Simulation summary

Al3Au [I4/mmm]
functional: rSCAN
remark: doubtful: it includes the strain energy of another functional's geometry
formation energy: -0.10 eV per atom

ordered Ba1.5Sr0.5Sb [Immm]
functional: PBE
formation energy: -0.87 eV per atom

Hg2CdSe3 [C2]
functional: MACE-MPA-0 (machine-learned potential)
remark: doubtful: it relaxed to a cell whose proportions differ from the given one's by over 8%
formation energy: -0.31 eV per atom

ScLuCsCAs [P4mm], superlattice, 2/2 stacking
functional: RPBE
remark: doubtful: it includes the strain energy of another functional's geometry
formation energy: -0.46 eV per atom